Within PBE+D3(BJ), rhombohedral Cd2AsI (No. 160) (remark: doubtful) is found to have an elastic stiffness coefficient c44 of 2.43 GPa and a ν (Hill average) of 0.392.